DFT results

ZnZr4Sn3Te4 (P-42m)
functional: DFT-r2SCAN
ρ: 7.56 g cm⁻³
E_compound − E_competing phases: 17 meV atom⁻¹
cohesive energy per atom: 4.33 eV atom⁻¹
Fermi-level density of states: 0.30 per eV per atom

Ga4Sb2O9 (Pbam)
functional: DFT-HSE06
V/N: 12.9 Å3/atom

Ta2CP (P63/mmc), (10-10) surface
functional: DFT-r2SCAN
surface energy: 1.98 J m-2

CaY3CuAu3GaSi3 (P63/mmc), (10-11) surface
functional: DFT-r2SCAN
surface energy: 1.14 J m-2